Calculations on C10H12N2O8Te2 (space group P-1, No. 2) with MGGAC yield a m_e* of 2.04 m_e. Calculations on C2N2S2Se (space group Pnma) (at 1.5 GPa) with r2SCAN+D4 yield a m_e* of 0.73 m_e. With rev-vdW-DF2, we obtain for ordered SnSe0.5Te0.5 (space group Cm, No. 8) (-1% strain applied along the [100] axis) a m_e* of 0.17 m_e. With rVV10, we obtain for C6Br4O6Ru2 (space group C2/m, No. 12) (strained +2.4% in shear between [100] and [010]) (remark: doubtful) a m_e* of 3.28 m_e. Calculations on Ba2SrZr2TiO9 (space group P-3m1, No. 164) (in the unit cell of Ba2SrZr2PbO9) with DFT (PBEsol) yield a m_e* of 0.67 m_e. Calculations on C2H6N10O2 (space group P-1) with r2SCAN-L (remark: doubtful) yield a m_e* of 3.32 m_e. With DFT (r2SCAN), we obtain for CdPb4S4Se (space group R3m) a m_e* of 0.19 m_e. With r2SCAN+D3(BJ), we obtain for HfH2Se2 (space group C2/m) (remark: doubtful) a m_e* of 0.50 m_e. Calculations on Lu5N3O3 (space group Pmm2, No. 25) with DFT (PBEsol) yield a m_e* of 0.42 m_e. Calculations on Cs2LiYI6 (space group Fm-3m, No. 225) (+2% strain applied along the [110] axis) with MS-PBEl (remark: doubtful) yield a m_e* of 1.29 m_e. With vdW-DF-C09, we obtain for NaBaHgBi (space group F-43m, No. 216) (under biaxial strain of +1.5% in the (111) plane) (remark: doubtful) a m_e* of 0.27 m_e. With DFT (r2SCAN), we obtain for B7Bi3As2Sb2 (space group R3m, No. 160) a m_e* of 0.19 m_e. Calculations on Ga3Se2S (space group P3m1, No. 156) (under biaxial strain of -0.75% in the (0001) plane) with HSE06+D3 (remark: doubtful) yield a m_e* of 0.23 m_e. Calculations on C24H16F4I2N2 (space group P-1, No. 2) (-1.2% strain applied along the [010] axis) with HSE06+D3(BJ) (remark: doubtful: the cells may differ in a second way, such as a distortion that only some of them made, so their differences needn't come from the stated change) yield a m_e* of 3.97 m_e. Calculations on CdInGaGeN4 (space group I-4, No. 82) (-3% strain applied along the [100] axis) with DFT (r2SCAN) yield a m_e* of 0.11 m_e. Calculations on C6H4BrNO3 (space group P2_1/c, No. 14) with r2SCAN+rVV10 (remark: doubtful) yield a m_e* of 2.14 m_e.